DFT results

Within HSE06 on r2SCAN geometries, an O atom (bonded to 3 In at 2.11 to 2.19 Å) in amorphous indium gallium oxide with an atomic In:Ga ratio of 3:1 (quenched structure 3, no defects) (remark: such values missed their lab check; a learned potential made the glass) is found to have a ¹⁷O QCC (C_Q) of 4.77 MHz.

the aqueous conversion of [Hf(C2H5NO2)(OH)2(H2O)3]²⁺ (distorted pentagonal bipyramidal, singlet, ligand bound by 2 carboxyl O, protonated at amine N) to [Hf(C2H5NO2)(OH)2(H2O)5]²⁺ (dodecahedral, singlet, ligand bound by 1 carboxyl O, protonated at amine N) (balanced by liquid water; ligand, in any protonation state: glycinate) was studied in PBE0-D3(BJ)/SMD//B3LYP-D4 with no outer waters (remark: not checked against measurements), where its standard Gibbs energy change at 25 °C equals 29.7 kJ/mol.

Within DD-r2SCAN, Ir in an interstitial position in gallium nitride (spin magnetic moments of 0 and 1 μB in charge states +1 and 0, respectively) (remark: a lower electronic state was found; other motions may carry the capture; such barriers missed their lab check, and real ones can be far lower) is found to have a Marcus barrier for electron capture in charge state +1 of 0.01 eV.

The etch step (*O)3SiH + HF(g) + HF(g) → (*O)2SiHF + *OH + HF(g) (HF breaking the Si-O back bond, with a second HF as the proton's relay) on α-cristobalite SiO2(101) with 4.9 Si-H per nm² (cell area 1.63 nm²) was studied in RPBE//r2SCAN+rVV10 (remark: not checked against measurements; a better way to the gas may need less), where its desorption energy of the gas-phase product equals 0.16 eV.

Within HISS, a missing Zr atom in ordered Hf₀.₅Zr₀.₅O₂ [Pc] (total magnetic moment 1 μB for q = -3 and 0 μB for q = -4, metastable configuration at q = -4) (remark: one charge is never the lowest (negative U)) is found to have a ΔQ (-3/-4) of 3.34 amu^½ Å and a maximum ionic displacement between the -3 and -4 charge states of 0.27 angstrom.

the gas-phase dissociation PH2(SH)⁻ → PH(SH)⁻ + H was studied in ωB97M-V//ωB97X-D3(BJ) (remark: not checked against measurements), where its E_diss at 0 K equals 1.89 eV.

Within scalar-relativistic r2SCAN, an isolated Si⁰–Se⁰ atom pair (lowest state found, referenced to the free atoms) (remark: not checked against measurements) is found to have a two-body interaction energy at 0.2 Å separation of 9024.8 eV, a two-body interaction energy at 0.25 Å separation of 5634.8 eV, a two-body interaction energy at 0.3 Å separation of 3660.3 eV, a two-body interaction energy at 0.35 Å separation of 2479.4 eV, a two-body interaction energy at 0.4 Å separation of 1751.7 eV and a two-body interaction energy at 0.45 Å separation of 1285.3 eV.

An N atom (bonded to 3 H, and to Hf of the surface; donating an H bond to O) of intact adsorbed NH3 on surface-hydroxylated m-HfO₂(-111) (2.3 OH_t and 2.3 OH_br per nm²) (surface coverage 0.76 nm⁻²) was studied in HSE06 ΔSCF on r2SCAN+rVV10 geometries (remark: its lab check passed, but had no case like this), where its N 1s core-electron binding energy (CEBE) from the adsorbate-free substrate's vacuum level on a scale anchored to one measured line equals 405.12 eV.

rutile-type TiO₂ with 2 substitutional Y on the Ti sublattice and 1 vacancy on the O sublattice per 8-formula-unit cell (lowest-energy config. found, (101) film strained to match MoO₂, s.g. P1, ideal rutile axes, monodomain, 0 K, const. strain) was studied in r2SCAN+rVV10 with PBEsol's Born charges and ε∞ (remark: this method missed its lab check; undoped rutile TiO2 comes out much too soft), where its relative permittivity normal to the film between −1 and +1 MV/cm equals 39.7, its through-thickness polarization induced by a 1 MV/cm field (polarity with the weaker response) equals 3.39 μC cm⁻² and its energy stored per unit volume at a through-thickness field of 1 MV/cm of the stiffer polarity equals 1.68 J/cm³.

an isolated Nb⁰–Cd⁰ atom pair (lowest state found, referenced to the free atoms) was studied in scalar-relativistic MP2 (remark: not checked against measurements), where its two-body interaction energy at 1 Å separation equals 216.1 eV, its two-body interaction energy at 1.1 Å separation equals 139.6 eV, its two-body interaction energy at 1.2 Å separation equals 92.13 eV, its two-body interaction energy at 1.3 Å separation equals 61.58 eV, its two-body interaction energy at 1.4 Å separation equals 41.43 eV and its two-body interaction energy at 1.5 Å separation equals 28.02 eV.

Ge-site-doped SiGe (F-43m) with 3.7×10²⁰ Tl atoms per cm³ (1.56% of that sublattice) (ordered alloy, neutral dopants in a periodic supercell, undoped r2SCAN lattice parameters, -43m site symmetry) was studied in DFT (r2SCAN) (remark: not checked against measurements), where its average distance from Tl to its nearest neighbors equals 2.527 angstrom, its Tl off-center displacement equals 0.00 angstrom and its average first-shell distance around the replaced atom in the undoped lattice equals 2.402 angstrom.

Within LAK on r2SCAN geometries, an O vacancy (charge +1; the missing O was bonded to 1 In, 1 Ga and 1 Zn; nearest metals Zn at 1.7 Å, Ga at 2.1 Å, In at 2.5 Å, Ga at 3.2 Å and Ga at 3.5 Å) in amorphous InGaZnO₄ quenched at 270 K/ps (remark: not checked against measurements; a learned potential made the glass; this form is never the stable one in HSE06) is found to have a standard deviation of the complete electron paramagnetic resonance line shape from hyperfine coupling to indium, gallium and hydrogen nuclei of 43.4 mT, a standard deviation of the complete electron paramagnetic resonance line shape from hyperfine coupling to all indium, gallium and hydrogen nuclei but the single largest contributor of 10.2 mT and a spin PR (fraction of the ~170-atom supercell) of 0.053.

the wet-etch step in which aqueous NH₂O⁻ breaks the Si-H bond in silicon native oxide (modeled as the cluster Si(OSiH₃)₃-H) (microsolvated by 3 extra waters, 1 mol/L etchant, associative route) was studied in PBE0-D3(BJ)/SMD//B3LYP-D4 (remark: this method missed its lab check), where its ΔGRC relative to isolated reactants (T = 25 °C) equals 38.3 kJ/mol, its G_rel of the 1st intermediate (adduct, T = 25 °C, referenced to separated reactants) equals -4.6 kJ/mol, its Gibbs free energy of TS2 (Si–O bond formation with H transfer) relative to the separated reactants at 25 °C equals 37.9 kJ/mol, its ΔG(separated reactants → adduct Int2) at 25 °C equals 29.4 kJ/mol, its Gibbs energy of the third transition state relative to the separated reactants (Si-H breaks and H transfer, 25 °C) equals 45.0 kJ/mol and its ΔG of the product complex vs. separated reactants (25 °C) equals -74.6 kJ/mol.

the gas-phase ion-pair formation e⁻ + Rh(EtCp)(C2H4)2 → Rh(EtCp)(C2H4)⁻ + C2H4⁺ + e⁻ was studied in r2SCAN-D4//ωB97X-D3(BJ) (remark: not checked against measurements), where its thermochemical threshold Eth(0 K) equals 10.95 eV.

the gas-phase reaction CuCl(vtms) → CuCl + SiMe3(vinyl) (vtms: vinyltrimethylsilane) was studied in a collision-limit estimate on ωB97M-V//PBE0-D3(BJ) (remark: not checked against measurements; unsure, as CCSD(T) disagrees), where its log10 of the upper limit to the high-pressure-limit rate constant (s⁻¹) at 200 °C equals -0.3, its log10 of the upper limit to the high-pressure-limit rate constant (s⁻¹) at 300 °C equals 2.9 and its log10 of the upper limit to the high-pressure-limit rate constant (s⁻¹) at 400 °C equals 5.1.

Within rev-vdW-DF2 with HSE06 band edges, Cu at the Al position in YAl₃N₄ [Cm] (chemically ordered alloy, 2a site, 4 N neighbors, mean bond length 1.96 Å, elemental reservoirs) (remark: not checked against measurements) is found to have a midgap formation energy of 4.62 eV and a thermodynamically stable charge state at EF = E_VBM + Eg/2 of -1 e.

gaseous SeH(NMe2) (name: (dimethylamido)hydridoselenium) was studied in ωB97M-V//ωB97X-D3(BJ) (remark: not checked against measurements), where its ionization energy without geometry relaxation equals 8.96 eV, its adiabatic ionization potential equals 7.71 eV, its EA (adiabatic, anion made up of loosely associated fragments) equals 0.46 eV and its negative-ion vertical detachment energy (ion made up of loosely held fragments) equals 2.47 eV.

Within DFT (r2SCAN), O at the N position complexed with B at the Al position in aluminum nitride (charge +1, Cs symmetry, local vibrational mode: the highest of 2) is found to have a fraction of the mode's kinetic energy localized on the defect's B atom of 0.57, a KE(N)/KE(mode) for N at 1.53 Å from defect B (maximum over 3 such atoms) of 0.13, a fractional contribution to the mode's kinetic energy from the 2nd largest contributor of 3 nitrogen atoms 1.53 Å from the defect's boron of 0.07, a fractional contribution to the mode's kinetic energy from the 3rd largest contributor of 3 nitrogen atoms 1.53 Å from the defect's boron of 0.04 and a polar angle θ of the displacement relative to c (defect B) of 70 deg.

Within CCSD(T)//ωB97X-D3(BJ), the gas-phase DEA pathway from GaH₂(OH₂) to H plus a GaH(OH₂)⁻ ion consisting of weakly bound subunits (remark: not checked against measurements) is found to have a thermochemical threshold Eth(0 K) of 1.50 eV.

An O atom (bonded to 4 In; 3.05 Å from the defect) at an O vacancy holding one H (charge +1; as H on metal; the missing O was bonded to 3 In and 1 Zn; nearest metals In at 2.0 Å, In at 2.4 Å, In at 2.5 Å, Zn at 2.9 Å and In at 3.4 Å) in amorphous In-Ga-Zn-O (In:Ga:Zn = 5:1:3) was studied in DFT (r2SCAN) (remark: such values missed their lab check; a learned potential made the glass; the structure isn't a minimum in HSE06), where its ¹⁷O QCC (C_Q) equals 3.20 MHz and its EFG tensor asymmetry equals 0.86.

Within ωB97M-V//r2SCAN+rVV10, an inhibitor layer of N,N-dimethylaniline (bound by PhNMe2 → PhNMe2*) on amorphous Al₂O₃ with 7.2 OH/nm² (surface cell area 1.11 nm²) (remark: r2SCAN+rVV10 missed its lab check on layers' densities and losses; another form might fill its gaps; one patch of a glass that a learned potential made; the slab has a lower form; this layer may not form) is found to have a saturation coverage θ_sat (filled until no sites remain or further molecules gain over 0.5 eV less than the first) of 0.9 molecules per nm².

MoO2Cl2 adsorbed on bare NiAl(110) (coverage 1.08 per nm², intact) was studied in rev-vdW-DF2 (remark: the same calculation in r2SCAN+rVV10 missed its lab check), where its adsorption energy E_ads (negative = exothermic) equals -2.44 eV.

rock salt AlN with Zn on 8.33% of the cation sites and O on 8.33% of the anion sites (stress-free, one quasi-random Al44Zn4N44O4 cell) was studied in r2SCAN+rVV10, where its average QTAIM atomic charge of Al equals 2.55 e, its average QTAIM atomic charge of Zn equals 1.23 e, its average QTAIM atomic charge of N equals -2.50 e and its average QTAIM atomic charge of O equals -1.73 e.

The reaction AsH3(g) → AsH2* + H* (dissociative adsorption) at the two atoms of one dimer (bare Si and bare Si) on clean Si(001)-2×1 with one C atom just underneath the site (2.36 nm² supercell) was studied in RPBE//r2SCAN+rVV10 (remark: not checked against measurements), where its adsorption energy before reaction, E(adsorbed) − E(separated) equals -0.25 eV and its reaction energy with the separated reactants as the zero of energy, to the product equals -2.00 eV.

A C atom (bonded to H, N and 2 C; one of 2 alike) of intact adsorbed SiH3(NiPr2) on Mo(110), with half a layer of O in threefold hollows (2×1) (coverage 0.89 per nm²) was studied in r2SCAN ΔSCF on r2SCAN+rVV10 geometries (remark: not checked against measurements; at best metastable, as a reacted form is lower; the hole is probably overscreened in this small cell), where its core-level C 1s binding-energy shift (relative to C bonded to H, N and 2 C in gaseous SiH3(NiPr2), after adding the adsorbate-free surface's work function) equals -0.20 eV and its final-state (screening) part of the C 1s shift (relative to C bonded to H, N and 2 C in gaseous SiH3(NiPr2), after adding the adsorbate-free surface's work function) equals -1.23 eV.

An In atom (bonded to 6 O at 2.11 to 2.30 Å) in amorphous In-Ga-Zn-O (In:Ga:Zn = 2:1:2) (quenched structure 3, no defects) was studied in DFT (r2SCAN) (remark: such values missed their lab check, which had only other elements; a learned potential made the glass), where its QCC C_Q for In-115 equals 192 MHz and its EFG tensor asymmetry equals 0.68.

Within ωB97X-D3(BJ), gaseous BeH2⁺ (doublet, in loosely held pieces, cation of: beryllium dihydride) is found to have a shortest d(Be–H) of 1.894 angstrom and an angle between two Be–H bonds of 23 deg.

Substitutional Ir in carbon [Fd-3m] (charge -1, atom: C with 3 C at 1.50 Å and 1 Ir at 1.84 Å, 1.8 Å from the defect) was studied in PBEsol ΔSCF on r2SCAN geometries (remark: such values missed their lab check), where its ΔEB(C 1s) relative to the perfect crystal equals -3.23 eV.

Within DFT (r2SCAN), an O atom (bonded to 4 In; 3.14 Å from the defect) at an O vacancy (charge 0; the missing O was bonded to 4 In; nearest metals In at 2.0 Å, In at 2.0 Å, In at 2.4 Å, In at 2.7 Å and In at 4.0 Å) in In₂O₃ in the amorphous phase (remark: such values missed their lab check; a learned potential made the glass; it may ionize in a larger cell) is found to have a ¹⁷O QCC (C_Q) of 0.91 MHz and an EFG tensor asymmetry of 0.82.

Within RPBE//rev-vdW-DF2, CH₂C(C)O* dissociation into CH₂* and CCO* on Ru(10-11) is found to have an Ea from the adsorbed reactant of 0.44 eV.

Within rev-vdW-DF2, substitutional Hf on one Si site 4.6 Å below the Si-terminated NiSi₂(111) surface is found to have a vertical position of Hf above the clean surface's outermost atoms of -4.52 angstrom, an off-site displacement of Hf of 0.09 angstrom, a Hf–Ni NN distance of 2.47 angstrom, a Hf–Si NN distance of 2.75 angstrom, a Hf Bader charge of 1.41 e and a maximum host-atom displacement of 0.28 angstrom.

the elementary step SiCl₂OH* → SiCl₂* + OH* on the Ru/Si-terminated (110) surface of RuSi in the CsCl structure type was studied in harmonic transition-state theory on RPBE//rev-vdW-DF2, where its decadic logarithm of the forward rate coefficient in s⁻¹ at 200 °C equals 2.7, its decadic logarithm of the forward rate coefficient in s⁻¹ at 300 °C equals 4.5, its decadic logarithm of the forward rate coefficient in s⁻¹ at 400 °C equals 5.7 and its log10 of the reverse rate constant in s⁻¹ at 300 °C, per site at unit coverages equals 9.5.